{"compound": "amorphous InGaZnO4", "system": "O atom (bonded to 1 In, 1 Ga and 2 Zn; 3.47 Å from the defect) at interstitial H (charge -1; as a hydroxyl; nearest metals Zn at 2.5 Å, Zn at 2.6 Å, In at 2.6 Å, In at 2.8 Å and Ga at 2.9 Å)", "method": "r2SCAN meta-GGA", "remark": "such values missed their lab check; a learned potential made the glass; metals trap two of the electrons, and in HSE06 such forms are almost never as stable as charge +1; includes a lasting rearrangement of the glass", "C_Q (e²qQ/h) of ¹⁷O [MHz]": -2.55, "electric-field-gradient (EFG) asymmetry η": 0.38}